Computed values

formula	symmetry	system	functional	remark	result
ZrSi5C6	P3m1	-	HSE06	-	theoretical smallest direct gap 1.314 eV
Al4P3As	No. 121	+1% (001) biaxial strain	MACE-MPA-0 (machine-learned potential)	-	volume 21.4 Å³ per atom
CuAu-ordered GaAlAs2	P-4m2	+1% biaxial strain in the (001) plane	WC	-	theoretical band gap 0.64 eV
SiS2	P63/mmc	-	r2SCAN	doubtful: it includes the strain energy of another functional's geometry	energy relative to the I-42d structure 612.6 meV/atom